Simulation summary

Formula; Symmetry; Theory; Mean Hf–neighbor distance (12 nearest neighbors) [Å]
Hf3TiPt6Ni6; Fmm2; r2SCAN meta-GGA; 2.724
ordered Hf1.5Ti2.5Zn; Amm2, no. 38; r2SCAN meta-GGA; 2.965
Sc6HfZr; Pmm2; r2SCAN meta-GGA; 3.236
Hf4TiW; Amm2, no. 38; r2SCAN meta-GGA; 3.109
Hf2ScPt2Ag3; Amm2, no. 38; r2SCAN meta-GGA; 3.004